First-principles data

## Si(001)/SiO2/HfO2 structure with lanthanum incorporated in the gate dielectric, Hf atom (bonded to 6 O at 1.96 to 2.44 Å; 4.1 Å into the amorphous HfO2 from the SiO2/HfO2 interface nearest the channel's lower face) in a stack
HSE06 results
remark: one small model of the interface
intrinsic-atomic-orbital (IAO) charge of Hf (ground state): 1.58 e